DFT results

formula & case & functional & remark & q_O (IAO, ground state) [e] \\
\hline
model structure 3 for the SiO$_2$-on-Si(001) system & O atom (bonded to 2 Si at 1.61 to 1.62 Å with an angle of 155°; 4.2 Å from the defect's centre; 0.3 Å into the amorphous SiO2 from the interface) at a Si vacancy with added 4 H (charge 0; 3.4 Å into the Si from the interface) in a stack & DFT-HSE06 & one small model of the interface & -0.91 \\